DFT results

An O atom (bonded to 1 In, 1 Ga and 2 Zn; 2.81 Å from the defect) at an O vacancy (charge +2; the missing O was bonded to 1 Ga and 3 Zn; nearest metals Ga at 2.1 Å, Zn at 2.2 Å, Zn at 2.3 Å, Zn at 2.7 Å and Zn at 3.2 Å) in a-InGaZnO (In:Ga:Zn = 2:1:2) was studied in HSE06 on r2SCAN geometries (remark: such values missed their lab check; a learned potential made the glass; includes a lasting rearrangement of the glass), where its ¹⁷O quadrupolar coupling constant C_Q equals -2.67 MHz.
Within r2SCAN meta-GGA, an O atom (bonded to 1 In, 1 Ga and 2 Zn; 2.65 Å from the defect) at an O vacancy (charge +2; the missing O was bonded to 1 In, 1 Ga and 2 Zn; nearest metals Zn at 1.9 Å, Ga at 2.4 Å, Zn at 2.5 Å, In at 2.6 Å and Ga at 3.4 Å) in InGaZnO4 (amorphous) (remark: such values missed their lab check; a learned potential made the glass; includes a lasting rearrangement of the glass; the sign means little, as η is near 1) is found to have a ¹⁷O quadrupolar coupling constant C_Q of -3.15 MHz and a quadrupole asymmetry parameter η of 0.98.
An O atom (bonded to 3 In and 1 Ga; 2.61 Å from the defect) at an O vacancy holding one H (charge -1; as H on metal; the missing O was bonded to 3 In and 1 Ga; nearest metals Ga at 1.3 Å, In at 1.7 Å, In at 2.6 Å, In at 2.6 Å and In at 3.7 Å) in amorphous InGaO_x (In/Ga = 3/1) was studied in r2SCAN meta-GGA (remark: such values missed their lab check; a learned potential made the glass; metals trap two of the electrons, and in HSE06 such forms are almost never as stable as charge +1), where its ¹⁷O quadrupolar coupling constant C_Q equals 2.73 MHz and its quadrupole asymmetry parameter η equals 0.62.
Within HSE06 on r2SCAN geometries, an O atom (bonded to 2 Ga and 1 Zn; to 1 In and 2 Ga without the defect; 3.53 Å from the defect) at interstitial H (charge -1; as a hydroxyl; nearest metals Ga at 2.4 Å, Zn at 2.6 Å, In at 3.0 Å, Ga at 3.1 Å and Zn at 3.3 Å) in amorphous In-Ga-Zn oxide (In:Ga:Zn = 1:3:2) (remark: such values missed their lab check; a learned potential made the glass; metals trap two of the electrons, and in HSE06 such forms are almost never as stable as charge +1; includes a lasting rearrangement of the glass) is found to have a ¹⁷O quadrupolar coupling constant C_Q of 5.88 MHz.